Simulation summary

crystal; symmetry; theory; specific surface energy [J m⁻²]
(30-31) ThFe5 surface; P6/mmm, #191; r²SCAN; 2.02